DFT results

crystal; symmetry; functional; energy of mixing from AgInO2 and AgGaO2 in the R-3m structure [meV/atom]
silver indium gallium oxide (Ag₃In₂GaO₆); No. 12; OFR2; 12.29